DFT results

NaBeP(0001) surface (P63/mmc); r2SCAN meta-GGA; E_vac − E_VBM 1.69 eV
LaCrTeO6(10-12) surface (P-31c); r2SCAN meta-GGA; E_vac − E_VBM 4.79 eV
Ca3PN (Pm-3m), (110) surface; r2SCAN+rVV10; E_vac − E_VBM 2.02 eV
chalcopyrite-type ZnGeP2(110) surface; r2SCAN+rVV10; E_vac − E_VBM 5.56 eV